| Formula | System | Functional | Remark | Free-electron count per dopant |
|---|---|---|---|---|
| Ge (Fd-3m) with Te on 1.85% of the Ge sites (8.1×10²⁰ cm⁻³) | periodic array of neutral dopants, at the undoped r2SCAN lattice, no spin-orbit coupling, conduction band edge taken at L | TASK on r2SCAN geometries | not checked against measurements | 2 |